LAK on r²SCAN geometries gives a Zn atom (bonded to 4 O; 2.33 Å from the defect) at interstitial H (charge -1; as a hydroxyl; nearest metals Zn at 2.3 Å, In at 2.4 Å, Zn at 2.4 Å, Zn at 2.5 Å and Zn at 2.8 Å) in amorphous InGaZnO4 (remark: such values missed their lab check; a learned potential made the glass; it may ionize in a larger cell; metals trap two of the electrons, and in HSE06 such forms are almost never as stable as charge +1; includes a lasting rearrangement of the glass) a C_Q(⁶⁷Zn) of 29.0 MHz.